Simulation summary

[DFT-PBEsol] Ba₂PtAuAs₂ [P6̄m2, #187], under biaxial strain of -1.5% in the (112̄0) plane: electronic density of states near the Fermi level (within about 0.2 eV) = 0.384 states/eV per atom